Calculated properties

BaGeS2 (space group P21/c, monoclinic), at T = 300 K; r²SCAN+rVV10; median vg of heat-carrying phonons along the direction of lowest κ: 1.1 km/s; median phonon lifetime (heat-carrying modes, minimum-κ direction): 4.6 ps
Ga2S3 (space group I41md); r²SCAN+rVV10; gallium phonon band centre: 182 cm-1; sulfur phonon band centre: 261 cm-1
BaAl2Ti2O8 (space group P-3, trigonal), p-type carriers; r²SCAN + SOC; 900 K Seebeck coefficient when doped to 1e+18 carriers per cubic centimeter: 879 uV/K; 900 K Seebeck coefficient when doped to 1e+19 carriers per cubic centimeter: 681 uV/K; 900 K Seebeck coefficient when doped to 1e+20 carriers per cubic centimeter: 482 uV/K; 900 K Seebeck coefficient when doped to 1e+21 carriers per cubic centimeter: 284 uV/K
MgZr(SO4)3 (space group R3c); r2SCAN; main Raman peak position: 952 cm-1; percentage share of the strongest Raman line in the spectrum's area: 18; scattering efficiency of the strongest Raman-active phonon: 52 ×10⁻⁹ per cm per sr; Raman scattering efficiency dS/dΩ summed over all modes: 290 ×10⁻⁹ per cm per sr; ⟨ε∞⟩: 2.54
wurtzite-stannite Ag2ZnSiS4, at T = 300 K; r2SCAN; lattice thermal conductivity κL of an individual 100 nm crystallite along the a axis: 0.94 W m-1 K-1; grain-interior phonon thermal conductivity parallel to b at 100 nm grain size: 0.51 W m-1 K-1; intragranular κ_lat along the c axis (grain size 100 nm): 0.70 W m-1 K-1
B2 ScMg; r2SCAN; pressure derivative of the highest mode frequency: 6.7 cm-1/GPa; γi of the highest-frequency mode: 1.29; lowest mode Grüneisen parameter γi, excluding modes below 50 cm-1: 1.29; modulus of volume elasticity: 52 GPa
VS3 (space group P21/m); r²SCAN+rVV10; heat of formation: -0.79 eV per atom
BaC2S2O6F6 (space group C2/c, monoclinic); r²SCAN+rVV10 (remark: without LO-TO splitting); top zone-centre optical mode: 1327 cm-1